Simulation summary

| Crystal | Symmetry | Method | Result |
|---|---|---|---|
| rhombohedral GdAgO2 | R-3m, no. 166 | PBEsol | density 7.326 g/cm3; mean nearest-neighbour distance 2.096 Å; length of lattice vector a 3.564 Å; unit-cell edge length c 18.37 Å; ⟨d_NN⟩ (Ag site, 2-fold coordination) 2.027 Å |
| hexagonal Zr4LiC2Bi | P-6m2, no. 187 | LDA | average volume per atom 18.0 Å^3/atom |